Simulation summary

substitutional chlorine impurity (Cl_O) in low-density (5.24 g cm⁻³) amorphous InGaZnO4, at an O site originally bonded to Zn at 1.99 Å, Zn at 2.00 Å, In at 2.05 Å, In at 2.16 Å / DFT-HSE06 (remark: a learned potential made the glass; not checked against measurements; one site in one model; includes a lasting rearrangement of the glass) / reaction energy of filling the O vacancy (negative if favourable) (from ½Cl2, charge 0 when empty and +1 when filled, Fermi level at the conduction band minimum): -1.88 eV / reaction energy of filling the O vacancy (negative if favourable) (from ½Cl2, charge +2 when empty and +1 when filled, Fermi level at the conduction band minimum): -2.34 eV